Computed values

Ba2P2TeO9 in P-1
functional: HSE06
calculated band gap: 5.16 eV